| compound | symmetry | case | method | result |
|---|---|---|---|---|
| CaScCu2Pb2 | P-3m1 | +0.5% biaxial strain in the (0001) plane | r²SCAN | lowest optical phonon at the zone centre (negative if imaginary) 57.54 cm⁻¹ |
| cubic BiHgKSr | F-43m | - | r²SCAN | lowest optical phonon at the zone centre (negative if imaginary) 40.52 cm⁻¹ |
| rhombohedral F6RhZn | R-3 | +2.4% (0001) biaxial strain | GGA-PBEsol | lowest optical phonon at the zone centre (negative if imaginary) 116.0 cm⁻¹ |
| trigonal Cu2LaSi2Y | P-3m1 | - | PET-MAD-S 1.6 (machine-learned potential) | lowest optical phonon at the zone centre (negative if imaginary) 87.94 cm⁻¹ |
| Rh2In3 | P-3m1 | - | MACE-MPA-0 (machine-learned potential) | lowest optical phonon at the zone centre (negative if imaginary) 93.80 cm⁻¹ |
| cubic BaMgNa2 | Fm-3m | - | GGA-PBEsol | lowest optical phonon at the zone centre (negative if imaginary) 93.04 cm⁻¹ |
| Cu2ZnI4 | I-42m | +2% uniaxial strain along [100], other dimensions held | r²SCAN | lowest optical phonon at the zone centre (negative if imaginary) 49.50 cm⁻¹; mean electronic relative permittivity 4.940; long-wavelength refractive index (mean over directions) 2.223 |
| InSBr | C2/m | - | rVV10 | lowest optical phonon at the zone centre (negative if imaginary) 31.20 cm⁻¹ |